[r2SCAN] 4H-SiC, C self-interstitial next to Ti incorporated on the Si sublattice, 4H stacking, defect charge +2, Si site with 4×C at 1.88 to 1.89 Å plus C site with 4×Si at 1.89 Å (remark: such values missed their lab check; the frozen core may make Si's shifts 10 to 20% too large): initial-state Si 2p core-level binding energy shift relative to the pristine crystal for an atom 2.8 Å from the defect center = 1.21 eV, initial-state Si 2p core-level binding energy shift relative to the pristine crystal for an atom 2.9 Å from the defect center = 0.62 eV, Si 2p binding-energy shift from the defect-free crystal in the initial-state approximation (average of 2 atoms 3.2 Å from the defect center) = 1.09 eV, Si 2p binding-energy shift from the defect-free crystal in the initial-state approximation (average of 2 atoms 3.3 Å from the defect center) = 0.84 eV, initial-state Si 2p core-level binding energy shift relative to the pristine crystal for an atom 3.6 Å from the defect center = 0.88 eV, initial-state Si 2p core-level binding energy shift relative to the pristine crystal for an atom 5.3 Å from the defect center = 1.01 eV